Simulation summary

HSE06+D3 predicts that a sheet of Pb2CdI6 (P-31m) (1 layer) has an energy of cleavage of 0.12 J m⁻². EAM (force field) gives a (010) slab of Ag3Au (C2/m) (4.3 Å film) a specific surface energy of 1.14 J m⁻². DFT (PBEsol) gives As substituting for O (6-fold site) in Ba4Ir2O9 (P-3m1) (1 in 18) a DOS near EF (about ±0.4 eV) of 0.491 states/eV per atom, a spin polarization ratio near the Fermi energy of -7.12 %, a total magnetization of the cell of 3.806 μB and a largest single-site spin moment (m_max) of 0.817 μB. DFT (PBEsol) gives the (001) surface of GdP5 (P21/m) (15.5 Å film) (remark: doubtful: the cells may differ in a second way, such as a distortion that only some of them made, so their differences needn't come from the stated change) a total magnetic moment per atom of 1.17 μB/atom. optB88-vdW predicts that a (110) slab of Ni2LiSi (Fm-3m) (7.7 Å film) (remark: doubtful: it includes the strain energy of another functional's geometry) has a specific surface energy of 1.47 J m⁻². r2SCAN meta-GGA predicts that a phosphorus-for-oxygen substitution (PO) in Hf6O (C2/m) (1 in 4) has a DOS near EF (about ±0.4 eV) of 0.587 states/eV per atom. r2SCAN meta-GGA predicts that a (110) slab of InRh3Mg2 (P4/mmm) (6.6 Å film) has a mean nearest-neighbour distance of 2.662 Å, a distance between the top and bottom atomic planes of the slab of 4.811 Å and a shortest nearest-neighbor distance of 2.589 Å. rev-vdW-DF2 predicts that a zirconium-for-hafnium substitution (ZrHf) in B1 HfN (1 in 27) has a DOS near EF (about ±0.4 eV) of 0.284 states/eV per atom.